[r2SCAN+rVV10] SnSr [Cmcm]: B_0 = 38 GPa
[DFT-r2SCAN] SrZr5O11 [P21/c]: B_0 = 99 GPa
[DFT-r2SCAN] La3Sn4 [Cmcm]: B_0 = 57 GPa
[DFT-r2SCAN] CdSnBi2 [I-42d]: B_0 = 36 GPa
[DFT-r2SCAN] Ba₂In₂Sb₃ [C2/m]: B_0 = 31 GPa
[DFT-r2SCAN] MgB₇ (magnesium heptaboride) [Imma]: B_0 = 190 GPa
[DFT-r2SCAN] alpha-calcium digermanide: B_0 = 57 GPa
[r2SCAN+rVV10] BeN₄Si₂Zn [Pc]: B_0 = 224 GPa
[r2SCAN+rVV10] Bi₂S₂Te [R3m]: B_0 = 34 GPa
[DFT-r2SCAN] Ag₅Se₃ [P1̄]: B_0 = 53 GPa
[DFT-r2SCAN] LaPdCd2 [Cmcm]: B_0 = 75 GPa
[DFT-r2SCAN] N₂NbY [P6₃/mmc]: B_0 = 247 GPa